| Compound | Symmetry | System | Method | Remark | Result |
|---|---|---|---|---|---|
| cubic Ru1 Si1 | Pm-3m, no. 221 | vacancy-assisted Ti migration, substitutional on the Ru site, paired with V_Ru | DFT (r2SCAN) | - | Bader charge of Ti in the lowest-energy configuration 1.21 e; m_Ti, lowest-energy state 0.94 Bohr magnetons; ground-state relaxation volume -1.5 Å^3; closest Ti-Si contact in the lowest-energy structure 2.55 Å; closest Ti-Ru contact in the lowest-energy structure 2.89 Å |
| hydroxylated anatase TiO2(001), with 4.7 terminal OH per nm² | - | Ti atom (in ClHOTi; bonded to O and Cl, and to 2 O of the surface) of the adsorbed product of the step (O)2TiCl2* + H2O → (O)2TiCl(OH)* + HCl (earlier: TiCl4 binds at O-H and loses Cl as HCl, then the grafted group loses Cl as HCl to another O-H), coverage 0.78 per nm² | r2SCAN on r2SCAN+rVV10 geometries | the real surface's full reconstruction is left out; the product may have lower forms | ground-state QTAIM charge of Ti 2.20 e; net Bader charge of the core-ionized titanium atom, core-hole charge included 2.00 e; Bader electron gain ΔN of the adsorbate in response to core ionization (overestimates the transferred charge) 0.69 |
| clean Ti(0001) surface | - | surface Ti atom (bonded to 9 Ti, and to O and C of the adsorbate; level with the adsorbate-free surface's top heavy atom; one of 3 alike) beside reacted acetic acid (split into C2H3O (on Ti) and OH (on Ti)), coverage = 0.84/nm2 | r2SCAN on r2SCAN+rVV10 geometries | other products may be lower | ground-state QTAIM charge of Ti 0.48 e; net Bader charge of the core-ionized titanium atom, core-hole charge included -0.30 e; CLS_max − CLS_min for Ti 2p3/2 over like atoms (initial state) 0.29 eV |
| 4H-SiC | - | substitutional Ti impurity at the Si site next to a H interstitial defect (Ti_Si–H_i), 4H polytype, charge -1, on the Si site with 4 C at 1.88 to 1.89 Å, atom: Ti with 1 H at 1.74 Å and 4 C at 2.02 to 2.09 Å, part of the defect | DFT (r2SCAN) | - | Ti Bader charge q (ground state) 1.78 e |